ωB97M-V//ωB97X-D3(BJ) gives the gas-phase dissociation MoCpBr2⁻ → MoCpBr + Br⁻ (remark: not checked against measurements) a dissociation energy at 0 K of 1.96 eV. r²SCAN+rVV10 gives antipolar orthorhombic (Pbca) ZrO2 with Al on 12.5% of the cation sites, Ge on 6.25% of the cation sites and compensating vacancies on 3.12% of the O sites (stress-free, one quasi-random Zr26Al4Ge2O62 cell) (remark: not checked against measurements; the polar phase is strongly distorted) an energy relative to the polar Pca21 phase of -11.9 meV per formula unit. HSE predicts that the O_N defect in cubic BN (chemical potentials referenced to the elemental phases) (remark: a lower state may be missing; not checked against measurements) has a formation energy with Fermi level in mid gap of -0.06 eV, a most stable charge with Fermi level in mid gap of 1 e, a formation energy with Fermi level at valence band top (charge +1) of -2.95 eV and a formation energy with Fermi level at valence band top (charge -1) of 7.82 eV. PBE0-D3(BJ)//ωB97X-D3(BJ) gives the gas-phase dissociative electron attachment e⁻ + GaMe(dmae) → Ga(dmae) + CH3⁻ (dmae: 2-dimethylaminoethoxo) (remark: not checked against measurements) a thermochemical threshold energy at 0 K of 1.17 eV. optB88-vdW//r²SCAN+rVV10 gives bis(ethylcyclopentadienyl)ruthenium adsorbed on a full inhibitor layer of trimethoxy(propyl)silane (bound by Si(nPr)(OMe)3 + H* → SiC5H13O2* + CH4O; 1.6 per nm²) on amorphous Ta₂O₅ film surface with an areal OH density of 4.7/nm² (in-plane cell area 1.27 nm²) (remark: not checked against measurements; one patch of a glass that a learned potential made; the slab has a lower form) a molecular adsorption energy (negative if bound) of -1.22 eV. transition-state theory on optB88-vdW//r²SCAN+rVV10 (no better than guessing on published processes) predicts that the initial uptake of RuO4 after the inhibitor HCOOH (100 Pa; a full layer wherever it stays) on clean TiN(100) versus amorphous SiO₂ with a surface OH density of 4.1 per nm² (10 Pa precursor partial pressure) (remark: r2SCAN+rVV10 missed its lab check on sticking probabilities; first steps on ideal surfaces, not a film's selectivity; one patch of a glass that a learned potential made; the slab has a lower form; this approach missed its lab check on selectivity; uptake on SiO2 is rough) has a log10 of the uptake rate on TiN(100) over that on SiO2 (150 °C) of 3.8, a log10 of the uptake rate on TiN(100) over that on SiO2 (250 °C) of 3.0 and a log10 of the uptake rate on TiN(100) over that on SiO2 (350 °C) of 2.5. ωB97M-V/C-PCM//B3LYP-D4 predicts that the aqueous cleavage of the Hf-O bond of Hf(OH)3-OAl(OH)2(H2O) (a cluster model of doped or mixed HfO2) by H3PO4 (extra explicit waters: 3, etchant: 1 M, path: new group binds to the metal first) (remark: this method missed its lab check; the metal has fewer neighbors than in many solids, so may react far more easily than its film; the metal may hold too few waters; ωB97M-V's barriers on metals are below measured ones; forms with a further bridge, which can be much lower, were left out) has a Gibbs energy barrier at 25 °C (largest rise from the reactants or any minimum reached first) of 92.5 kJ/mol and a log10 of the Eyring rate per bond in s⁻¹ (25 °C, 1 mol/L of etchant) of -3.4. HSE gives the Cd_Si defect in alpha-quartz SiO₂ in P3₂21 (global-minimum configuration found for each charge state) (remark: a doubtful state; not checked against measurements) a transition level above valence band (0/-1) of 2.60 eV. GGA-PBEsol predicts that the Σ5 (001) twist grain boundary in bcc Nb (remark: the same calculation in r2SCAN missed its lab check) has a grain boundary energy of 1.389 J/m². LAK on r²SCAN geometries predicts that an In atom (neighbours O at 2.07, 2.12, 2.16, 2.51 and 2.55 Å; nearest metal In at 3.14 Å; 2.01 Å from the defect) with the most spin in its sphere at an O vacancy (charge +1; the missing O was bonded to 3 In; nearest metals In at 1.9 Å, In at 2.0 Å, In at 2.6 Å, Ga at 2.9 Å and In at 3.1 Å) in amorphous InGaZnO₄ with a low mass density of 5.53 g cm⁻³ (remark: not checked against measurements; a learned potential made the glass; the isotropic part lacks core polarization; this form is never the stable one in HSE06) has an isotropic ¹¹⁵In hyperfine coupling of 2300 MHz, a principal ¹¹⁵In hyperfine value (smallest in size) of 2227 MHz, a principal ¹¹⁵In hyperfine value (middle in size) of 2229 MHz and a principal ¹¹⁵In hyperfine value (largest in size) of 2445 MHz. r²SCAN+rVV10 gives rutile TiO₂ with 1 Ti replaced by Zr in a supercell of 8 formula units ((101)-oriented film fully strained on RuO₂, P1̄ symmetry, axes of the ideal rutile cell) (remark: not checked against measurements; functionals disagree on whether it's polar; for one orientation of the dopants; undoped rutile TiO2 comes out much too soft; includes local shifts around the defects) an ionic polarization from formal charges of 0.0 μC/cm². rev-vdW-DF2 gives the cyclic adsorbate cyclo[C(CCH)CCHCHCHCH] on a Mo(110) slab a net Bader charge on the adsorbate of -2.14 e, a work function change on adsorption (one adsorbate per 1.12 nm²) of -0.53 eV and a highest harmonic wavenumber of the adsorbate of 3063 cm-1.